Q: What does DFT-PBEsol give for Zr4VCr3Ge4 (C2/m) (remark: doubtful: the cell and its end members may not have kept one structure)?
A: The energy of mixing ΔE_mix (reference states: ZrVGe and ZrCrGe, both in space group I4/mmm) is -3.948 meV per atom.